According to scalar-relativistic PBE0, an isolated pair of neutral Sc and In atoms (lowest electronic state found, head-on collision, by centre-of-mass energy) (remark: not checked against measurements) has a distance of closest approach r_0 at E = 1 eV of 2.180 angstrom, a distance of closest approach r_0 at E = 3 eV of 2.000 angstrom, a distance of closest approach r_0 at E = 10 eV of 1.712 angstrom, a distance of closest approach r_0 at E = 30 eV of 1.422 angstrom, a distance of closest approach r_0 at E = 100 eV of 1.102 angstrom and a distance of closest approach r_0 at E = 300 eV of 0.835 angstrom.

According to scalar-relativistic MP2, an isolated pair of neutral Rb and Ir atoms (lowest electronic state found, head-on collision, by centre-of-mass energy) (remark: not checked against measurements; lacks spin-orbit coupling, which matters here) has a distance of closest approach r_0 at E = 1 eV of 1.898 angstrom, a distance of closest approach r_0 at E = 3 eV of 1.794 angstrom, a distance of closest approach r_0 at E = 10 eV of 1.624 angstrom, a distance of closest approach r_0 at E = 30 eV of 1.423 angstrom and a distance of closest approach r_0 at E = 100 eV of 1.173 angstrom.

According to scalar-relativistic PBE0, a pair of neutral Rb and Au atoms in vacuum (head-on impact, CM-frame energies, lowest electronic state obtained) (remark: not checked against measurements) has a distance of closest approach r_0 at E = 1000 eV of 0.713 angstrom and a distance of closest approach r_0 at E = 3000 eV of 0.520 angstrom.

According to scalar-relativistic ωB97M-V, a pair of neutral Na and Ga atoms in vacuum (head-on impact, CM-frame energies, lowest electronic state obtained) (remark: not checked against measurements) has a distance of closest approach r_0 at E = 1 eV of 2.087 angstrom, a distance of closest approach r_0 at E = 3 eV of 1.804 angstrom, a distance of closest approach r_0 at E = 10 eV of 1.433 angstrom, a distance of closest approach r_0 at E = 30 eV of 1.138 angstrom, a distance of closest approach r_0 at E = 100 eV of 0.877 angstrom and a distance of closest approach r_0 at E = 300 eV of 0.657 angstrom.

According to scalar-relativistic PBE0, a pair of neutral Mo and Pb atoms in vacuum (head-on impact, CM-frame energies, lowest electronic state obtained) (remark: not checked against measurements) has a distance of closest approach r_0 at E = 300 eV of 0.994 angstrom, a distance of closest approach r_0 at E = 1000 eV of 0.745 angstrom and a distance of closest approach r_0 at E = 3000 eV of 0.544 angstrom.

According to scalar-relativistic r²SCAN, a pair of neutral Li and Xe atoms in vacuum (head-on impact, CM-frame energies, lowest electronic state obtained) (remark: not checked against measurements) has a distance of closest approach r_0 at E = 1 eV of 2.155 angstrom, a distance of closest approach r_0 at E = 3 eV of 1.830 angstrom, a distance of closest approach r_0 at E = 10 eV of 1.476 angstrom, a distance of closest approach r_0 at E = 30 eV of 1.136 angstrom, a distance of closest approach r_0 at E = 100 eV of 0.794 angstrom and a distance of closest approach r_0 at E = 300 eV of 0.555 angstrom.

At the scalar-relativistic PBE0 level, a pair of neutral Mg and Pb atoms in vacuum (head-on impact, CM-frame energies, lowest electronic state obtained) (remark: not checked against measurements; lacks spin-orbit coupling, which matters here) shows a distance of closest approach r_0 at E = 1 eV of 2.125 angstrom, a distance of closest approach r_0 at E = 3 eV of 1.946 angstrom, a distance of closest approach r_0 at E = 10 eV of 1.658 angstrom, a distance of closest approach r_0 at E = 30 eV of 1.361 angstrom and a distance of closest approach r_0 at E = 100 eV of 1.060 angstrom.

According to scalar-relativistic MP2, a pair of neutral Ge and Br atoms in vacuum (head-on impact, CM-frame energies, lowest electronic state obtained) (remark: not checked against measurements) has a distance of closest approach r_0 at E = 1 eV of 1.748 angstrom, a distance of closest approach r_0 at E = 3 eV of 1.679 angstrom, a distance of closest approach r_0 at E = 10 eV of 1.529 angstrom, a distance of closest approach r_0 at E = 30 eV of 1.322 angstrom, a distance of closest approach r_0 at E = 100 eV of 1.049 angstrom and a distance of closest approach r_0 at E = 300 eV of 0.815 angstrom.

At the scalar-relativistic ωB97M-V level, an isolated pair of neutral Te and Cs atoms (lowest electronic state found, head-on collision, by centre-of-mass energy) (remark: not checked against measurements) shows a distance of closest approach r_0 at E = 1 eV of 2.370 angstrom, a distance of closest approach r_0 at E = 3 eV of 2.237 angstrom, a distance of closest approach r_0 at E = 10 eV of 1.983 angstrom, a distance of closest approach r_0 at E = 30 eV of 1.680 angstrom, a distance of closest approach r_0 at E = 100 eV of 1.331 angstrom and a distance of closest approach r_0 at E = 300 eV of 1.031 angstrom.

According to scalar-relativistic ωB97M-V, an isolated pair of neutral Ca and Kr atoms (lowest electronic state found, head-on collision, by centre-of-mass energy) (remark: not checked against measurements) has a distance of closest approach r_0 at E = 1000 eV of 0.546 angstrom and a distance of closest approach r_0 at E = 3000 eV of 0.3757 angstrom.

At the scalar-relativistic PBE0 level, a pair of neutral Ar and Sc atoms in vacuum (head-on impact, CM-frame energies, lowest electronic state obtained) (remark: not checked against measurements) shows a distance of closest approach r_0 at E = 1000 eV of 0.4709 angstrom and a distance of closest approach r_0 at E = 3000 eV of 0.3067 angstrom.

According to scalar-relativistic PBE0, a pair of neutral N and Ir atoms in vacuum (head-on impact, CM-frame energies, lowest electronic state obtained) (remark: not checked against measurements) has a distance of closest approach r_0 at E = 300 eV of 0.666 angstrom, a distance of closest approach r_0 at E = 1000 eV of 0.4667 angstrom and a distance of closest approach r_0 at E = 3000 eV of 0.3146 angstrom.

According to scalar-relativistic MP2, a pair of neutral H and Y atoms in vacuum (head-on impact, CM-frame energies, lowest electronic state obtained) (remark: not checked against measurements) has a distance of closest approach r_0 at E = 1000 eV of 0.1792 angstrom and a distance of closest approach r_0 at E = 3000 eV of 0.0947 angstrom.

According to scalar-relativistic CCSD(T), a pair of neutral Li and Te atoms in vacuum (head-on impact, CM-frame energies, lowest electronic state obtained) (remark: not checked against measurements) has a distance of closest approach r_0 at E = 1 eV of 1.716 angstrom, a distance of closest approach r_0 at E = 3 eV of 1.581 angstrom, a distance of closest approach r_0 at E = 10 eV of 1.332 angstrom, a distance of closest approach r_0 at E = 30 eV of 1.045 angstrom, a distance of closest approach r_0 at E = 100 eV of 0.766 angstrom and a distance of closest approach r_0 at E = 300 eV of 0.542 angstrom.

According to scalar-relativistic CCSD(T), an isolated pair of neutral Tc and Ru atoms (lowest electronic state found, head-on collision, by centre-of-mass energy) (remark: not checked against measurements) has a distance of closest approach r_0 at E = 3 eV of 1.595 angstrom, a distance of closest approach r_0 at E = 10 eV of 1.483 angstrom, a distance of closest approach r_0 at E = 30 eV of 1.327 angstrom, a distance of closest approach r_0 at E = 100 eV of 1.114 angstrom, a distance of closest approach r_0 at E = 300 eV of 0.906 angstrom and a distance of closest approach r_0 at E = 1000 eV of 0.683 angstrom.

According to scalar-relativistic MP2, an isolated pair of neutral F and Na atoms (lowest electronic state found, head-on collision, by centre-of-mass energy) (remark: not checked against measurements) has a distance of closest approach r_0 at E = 1 eV of 1.336 angstrom, a distance of closest approach r_0 at E = 3 eV of 1.286 angstrom, a distance of closest approach r_0 at E = 10 eV of 1.168 angstrom, a distance of closest approach r_0 at E = 30 eV of 0.981 angstrom, a distance of closest approach r_0 at E = 100 eV of 0.674 angstrom and a distance of closest approach r_0 at E = 300 eV of 0.4782 angstrom.

According to scalar-relativistic r²SCAN, an isolated pair of neutral Cr and Re atoms (lowest electronic state found, head-on collision, by centre-of-mass energy) (remark: not checked against measurements; lacks spin-orbit coupling, which matters here) has a distance of closest approach r_0 at E = 1 eV of 1.638 angstrom, a distance of closest approach r_0 at E = 3 eV of 1.553 angstrom, a distance of closest approach r_0 at E = 10 eV of 1.414 angstrom, a distance of closest approach r_0 at E = 30 eV of 1.250 angstrom and a distance of closest approach r_0 at E = 100 eV of 1.040 angstrom.

At the scalar-relativistic ωB97M-V level, a pair of neutral V and Cu atoms in vacuum (head-on impact, CM-frame energies, lowest electronic state obtained) (remark: not checked against measurements) shows a distance of closest approach r_0 at E = 1 eV of 1.784 angstrom, a distance of closest approach r_0 at E = 3 eV of 1.645 angstrom, a distance of closest approach r_0 at E = 10 eV of 1.413 angstrom, a distance of closest approach r_0 at E = 30 eV of 1.183 angstrom, a distance of closest approach r_0 at E = 100 eV of 0.935 angstrom and a distance of closest approach r_0 at E = 300 eV of 0.715 angstrom.

At the scalar-relativistic CCSD(T) level, an isolated pair of neutral Ru and Cd atoms (lowest electronic state found, head-on collision, by centre-of-mass energy) (remark: not checked against measurements) shows a distance of closest approach r_0 at E = 1 eV of 2.173 angstrom, a distance of closest approach r_0 at E = 3 eV of 1.986 angstrom, a distance of closest approach r_0 at E = 10 eV of 1.741 angstrom, a distance of closest approach r_0 at E = 30 eV of 1.481 angstrom, a distance of closest approach r_0 at E = 100 eV of 1.191 angstrom and a distance of closest approach r_0 at E = 300 eV of 0.935 angstrom.

According to scalar-relativistic ωB97M-V, a pair of neutral Ar and Zn atoms in vacuum (head-on impact, CM-frame energies, lowest electronic state obtained) (remark: not checked against measurements) has a distance of closest approach r_0 at E = 1000 eV of 0.508 angstrom and a distance of closest approach r_0 at E = 3000 eV of 0.337 angstrom.

At the scalar-relativistic MP2 level, an isolated pair of neutral Sn and Cs atoms (lowest electronic state found, head-on collision, by centre-of-mass energy) (remark: not checked against measurements) shows a distance of closest approach r_0 at E = 1 eV of 2.519 angstrom, a distance of closest approach r_0 at E = 3 eV of 2.289 angstrom, a distance of closest approach r_0 at E = 10 eV of 1.960 angstrom, a distance of closest approach r_0 at E = 30 eV of 1.643 angstrom, a distance of closest approach r_0 at E = 100 eV of 1.296 angstrom and a distance of closest approach r_0 at E = 300 eV of 1.016 angstrom.

At the scalar-relativistic ωB97M-V level, an isolated pair of neutral Ge and Hg atoms (lowest electronic state found, head-on collision, by centre-of-mass energy) (remark: not checked against measurements) shows a distance of closest approach r_0 at E = 1000 eV of 0.683 angstrom and a distance of closest approach r_0 at E = 3000 eV of 0.504 angstrom.

At the scalar-relativistic Hartree-Fock level, a pair of neutral Zn and Ga atoms in vacuum (head-on impact, CM-frame energies, lowest electronic state obtained) (remark: not checked against measurements) shows a distance of closest approach r_0 at E = 1000 eV of 0.562 angstrom and a distance of closest approach r_0 at E = 3000 eV of 0.3925 angstrom.

According to scalar-relativistic PBE0, an isolated pair of neutral Rh and Xe atoms (lowest electronic state found, head-on collision, by centre-of-mass energy) (remark: not checked against measurements) has a distance of closest approach r_0 at E = 1 eV of 2.142 angstrom, a distance of closest approach r_0 at E = 3 eV of 1.984 angstrom, a distance of closest approach r_0 at E = 10 eV of 1.756 angstrom, a distance of closest approach r_0 at E = 30 eV of 1.507 angstrom, a distance of closest approach r_0 at E = 100 eV of 1.230 angstrom and a distance of closest approach r_0 at E = 300 eV of 0.981 angstrom.

At the scalar-relativistic r²SCAN level, a pair of neutral Si and V atoms in vacuum (head-on impact, CM-frame energies, lowest electronic state obtained) (remark: not checked against measurements; r2SCAN's free V atom has a configuration that isn't the lowest in CCSD(T)) shows a distance of closest approach r_0 at E = 1 eV of 1.673 angstrom, a distance of closest approach r_0 at E = 3 eV of 1.576 angstrom, a distance of closest approach r_0 at E = 10 eV of 1.389 angstrom, a distance of closest approach r_0 at E = 30 eV of 1.161 angstrom and a distance of closest approach r_0 at E = 100 eV of 0.915 angstrom.

At the scalar-relativistic PBE0 level, a pair of neutral He and Ne atoms in vacuum (head-on impact, CM-frame energies, lowest electronic state obtained) (remark: the same calculation in r2SCAN missed its lab check on noble gases' repulsion below 80 eV) shows a distance of closest approach r_0 at E = 1 eV of 1.544 angstrom, a distance of closest approach r_0 at E = 3 eV of 1.291 angstrom, a distance of closest approach r_0 at E = 10 eV of 1.006 angstrom, a distance of closest approach r_0 at E = 30 eV of 0.714 angstrom, a distance of closest approach r_0 at E = 100 eV of 0.4137 angstrom and a distance of closest approach r_0 at E = 300 eV of 0.2606 angstrom.

At the scalar-relativistic ωB97M-V level, a pair of neutral B and Hf atoms in vacuum (head-on impact, CM-frame energies, lowest electronic state obtained) (remark: not checked against measurements; lacks spin-orbit coupling, which matters here) shows a distance of closest approach r_0 at E = 1 eV of 1.557 angstrom, a distance of closest approach r_0 at E = 3 eV of 1.454 angstrom, a distance of closest approach r_0 at E = 10 eV of 1.263 angstrom, a distance of closest approach r_0 at E = 30 eV of 1.049 angstrom, a distance of closest approach r_0 at E = 100 eV of 0.818 angstrom and a distance of closest approach r_0 at E = 300 eV of 0.609 angstrom.

At the scalar-relativistic LDA level, a pair of neutral B and Ge atoms in vacuum (head-on impact, CM-frame energies, lowest electronic state obtained) (remark: not checked against measurements) shows a distance of closest approach r_0 at E = 1 eV of 1.405 angstrom, a distance of closest approach r_0 at E = 3 eV of 1.338 angstrom, a distance of closest approach r_0 at E = 10 eV of 1.192 angstrom, a distance of closest approach r_0 at E = 30 eV of 0.979 angstrom, a distance of closest approach r_0 at E = 100 eV of 0.722 angstrom and a distance of closest approach r_0 at E = 300 eV of 0.525 angstrom.

According to scalar-relativistic Hartree-Fock, an isolated pair of neutral Nb and Hg atoms (lowest electronic state found, head-on collision, by centre-of-mass energy) (remark: not checked against measurements) has a distance of closest approach r_0 at E = 1 eV of 2.517 angstrom, a distance of closest approach r_0 at E = 3 eV of 2.218 angstrom, a distance of closest approach r_0 at E = 10 eV of 1.874 angstrom, a distance of closest approach r_0 at E = 30 eV of 1.556 angstrom, a distance of closest approach r_0 at E = 100 eV of 1.234 angstrom and a distance of closest approach r_0 at E = 300 eV of 0.980 angstrom.

At the scalar-relativistic Hartree-Fock level, a pair of neutral Zr and Ag atoms in vacuum (head-on impact, CM-frame energies, lowest electronic state obtained) (remark: not checked against measurements) shows a distance of closest approach r_0 at E = 1000 eV of 0.687 angstrom and a distance of closest approach r_0 at E = 3000 eV of 0.4847 angstrom.

According to scalar-relativistic r²SCAN, a pair of neutral Rb and Ba atoms in vacuum (head-on impact, CM-frame energies, lowest electronic state obtained) (remark: not checked against measurements) has a distance of closest approach r_0 at E = 1000 eV of 0.701 angstrom and a distance of closest approach r_0 at E = 3000 eV of 0.4947 angstrom.

According to scalar-relativistic LDA, a pair of neutral S and I atoms in vacuum (head-on impact, CM-frame energies, lowest electronic state obtained) (remark: not checked against measurements) has a distance of closest approach r_0 at E = 1000 eV of 0.581 angstrom and a distance of closest approach r_0 at E = 3000 eV of 0.3905 angstrom.